formula, space group, case, theory, mean outward relaxation of the nearest neighbours around the defect [Å], max. displacement of host atoms [Å]
triclinic BiSb5SeTe8, P1, "neutral tellurium vacancy defect (VTe) (site 3 of 8), 30-atom cell", r2SCAN+D3(BJ), -0.140, 0.760
CoZnO2, Pc, "neutral Co-on-Zn antisite, 32-atom cell", PBEsol, -0.022, 0.057
tetragonal LaRhSiN, P4/nmm, "neutral silicon antisite on the rhodium site (SiRh), 32-atom cell", r²SCAN, 0.070, 0.071
monoclinic CdZn5S6, Cm, "neutral zinc antisite on the cadmium site (ZnCd), 48-atom cell", HSE06, -0.150, 0.166